First-principles data

When columbite calcium metaniobate (100) covered by orthorhombic lanthanum indate (110) is calculated with r²SCAN+rVV10 with HSE06 band edges, the valence offset (film less substrate) is -0.0652 eV and the conduction offset (film less substrate) is -1.00 eV.
We ran r²SCAN+rVV10 with HSE06 band edges on rock-salt lithium hydride (100) covered by tetragonal AlGaAs2(001) [zincblende (100)] and found that its valence offset (film less substrate) is 1.48 eV and its conduction offset (film less substrate) is -0.731 eV.
We ran r²SCAN+rVV10 with HSE06 band edges on cubic sodium chloride (100) covered by cubic silver bromide (100) and found that its valence offset (film less substrate) is 2.49 eV and its conduction offset (film less substrate) is -2.25 eV.
We ran r²SCAN+rVV10 with HSE06 band edges on Pm-3m SrTiO3(110) on Cmcm TlI(001) and found that its valence offset (film less substrate) is -1.37 eV and its conduction offset (film less substrate) is -0.285 eV.
When P21/m ZrSe3(001) on I-42d CuInSe2(103) is calculated with r²SCAN+rVV10 with HSE06 band edges, the valence offset (film less substrate) is -0.203 eV and the conduction offset (film less substrate) is 0.00168 eV.
We ran r²SCAN+rVV10 with HSE06 band edges on rhombohedral chromium germanium telluride (0001) covered by trigonal zirconium diselenide (0001) and found that its valence offset (film less substrate) is -0.892 eV.
We ran r²SCAN+rVV10 with HSE06 band edges on Fm-3m MgS(100) on Fm-3m ScN(100) and found that its valence offset (film less substrate) is -1.22 eV and its conduction offset (film less substrate) is 1.69 eV.
When hexagonal tungsten diselenide (0001) covered by rhombohedral RbDyO2(0001) is calculated with r²SCAN+rVV10 with HSE06 band edges (remark: 4f levels left out), the valence offset (film less substrate) is 0.533 eV and the conduction offset (film less substrate) is 4.15 eV.
We ran r²SCAN+rVV10 with HSE06 band edges on cubic indium phosphide (100) covered by skutterudite iridium triarsenide (100), coincidence cell 2 and found that its valence offset (film less substrate) is 1.47 eV and its conduction offset (film less substrate) is 0.820 eV.
When trigonal silica(10-10) covered by orthorhombic Sr2Sn(100) is calculated with r²SCAN+rVV10 with HSE06 band edges, the valence offset (film less substrate) is 5.53 eV and the conduction offset (film less substrate) is -1.81 eV.
When half-Heusler ZrCoBi(110) covered by c-BN(110) is calculated with r²SCAN+rVV10 with HSE06 band edges, the valence offset (film less substrate) is -1.67 eV and the conduction offset (film less substrate) is 2.82 eV.
When trigonal CaMg2Sb2(0001) covered by orthorhombic potassium peroxide (111) is calculated with r²SCAN+rVV10 with HSE06 band edges, the valence offset (film less substrate) is -2.61 eV and the conduction offset (film less substrate) is 0.451 eV.
When α-Cr2O3(01-12) covered by rhombohedral ferric oxide (01-12), coincidence cell 2 is calculated with r²SCAN+rVV10 with HSE06 band edges, the valence offset (film less substrate) is 0.104 eV and the conduction offset (film less substrate) is -0.998 eV.
We ran r²SCAN+rVV10 with HSE06 band edges on I4/mmm Sr2TiO4(001) on F-43m CdS(100) and found that its valence offset (film less substrate) is -0.582 eV and its conduction offset (film less substrate) is 0.842 eV.
We ran r²SCAN+rVV10 with HSE06 band edges on rhombohedral alumina(01-12) covered by orthorhombic germanium selenide (100) and found that its valence offset (film less substrate) is 3.43 eV and its conduction offset (film less substrate) is -3.43 eV.
We ran r²SCAN+rVV10 with HSE06 band edges on Cmcm InPO4(010) on P63/mmc Li3P(10-11) and found that its valence offset (film less substrate) is -2.78 eV and its conduction offset (film less substrate) is 0.462 eV.
We ran r²SCAN+rVV10 with HSE06 band edges on cubic cadmium telluride (110) covered by cubic indium antimonide (110) and found that its valence offset (film less substrate) is 0.735 eV. Experimentally, the interface of InSb with CdTe has a valence band offset of 0.87 eV (in size).
When rhombohedral NaErS2(10-14) covered by cation-ordered rock-salt lithium orthoniobate (110) is calculated with r²SCAN+rVV10 with HSE06 band edges (remark: 4f levels left out), the valence offset (film less substrate) is -2.28 eV and the conduction offset (film less substrate) is 0.0687 eV.
We ran r²SCAN+rVV10 with HSE06 band edges on hexagonal tungsten diselenide (0001) covered by rhombohedral manganese titanate (01-12) and found that its valence offset (film less substrate) is -0.670 eV and its conduction offset (film less substrate) is 1.27 eV.
When titanium dioxide (100) (P42/mnm) covered by cubic gadolinium oxide (110) is calculated with r²SCAN+rVV10 with HSE06 band edges (remark: 4f levels left out), the valence offset (film less substrate) is -0.306 eV and the conduction offset (film less substrate) is 1.71 eV.
We ran r²SCAN+rVV10 with HSE06 band edges on tetragonal NiSi3P4(101) covered by monoclinic arsenic telluride (100) and found that its valence offset (film less substrate) is -0.0409 eV and its conduction offset (film less substrate) is -0.288 eV.
We ran r²SCAN+rVV10 with HSE06 band edges on tetragonal tin dioxide (101) covered by α-BiNbO4(100), coincidence cell 2 and found that its valence offset (film less substrate) is 0.899 eV and its conduction offset (film less substrate) is 2.19 eV.
We ran r²SCAN+rVV10 with HSE06 band edges on trigonal calcium iodide (0001) covered by PbFCl-type NdSF(001) (remark: 4f levels left out) and found that its valence offset (film less substrate) is 0.254 eV and its conduction offset (film less substrate) is -1.97 eV.
We ran r²SCAN+rVV10 with HSE06 band edges on orthorhombic beryllium silicon nitride (100) covered by tetragonal niobium dioxide (100) and found that its valence offset (film less substrate) is 1.57 eV and its conduction offset (film less substrate) is -3.42 eV.
When P42/mnm MgF2(110) on P63mc CdS(10-10) is calculated with r²SCAN+rVV10 with HSE06 band edges, the valence offset (film less substrate) is -4.11 eV and the conduction offset (film less substrate) is 3.33 eV.
We ran r²SCAN+rVV10 with HSE06 band edges on P63/mmc MoTe2(0001) on C2/m BaBiO3(001) and found that its valence offset (film less substrate) is -0.693 eV and its conduction offset (film less substrate) is -0.0725 eV.
We ran r²SCAN+rVV10 with HSE06 band edges on orthorhombic Na2PtO2(001) covered by orthorhombic lanthanum scandate (100) and found that its valence offset (film less substrate) is -2.20 eV and its conduction offset (film less substrate) is 0.445 eV.
When tetragonal tin dioxide (110) covered by cubic strontium titanate (110) is calculated with r²SCAN+rVV10 with HSE06 band edges, the valence offset (film less substrate) is 0.927 eV and the conduction offset (film less substrate) is 1.41 eV. When the interface of SnO2 with SrTiO3 is measured, the valence band offset is 0.85 eV (SrTiO3's edge is the higher).
When loellingite iron diarsenide (010) covered by tetragonal hafnium oxide (001) is calculated with r²SCAN+rVV10 with HSE06 band edges, the valence offset (film less substrate) is -3.53 eV and the conduction offset (film less substrate) is 1.45 eV.
When fluorite calcium fluoride (110) covered by cubic gadolinium oxide (110) is calculated with r²SCAN+rVV10 with HSE06 band edges (remark: 4f levels left out), the valence offset (film less substrate) is 3.03 eV and the conduction offset (film less substrate) is -1.07 eV.
When cubic aluminum arsenide (110) covered by monoclinic magnesium metavanadate (001) is calculated with r²SCAN+rVV10 with HSE06 band edges, the valence offset (film less substrate) is -2.86 eV and the conduction offset (film less substrate) is -0.857 eV.
When trigonal CuScS2(11-20) covered by half-Heusler LiAlSi(110) is calculated with r²SCAN+rVV10 with HSE06 band edges, the valence offset (film less substrate) is 0.853 eV and the conduction offset (film less substrate) is -0.532 eV.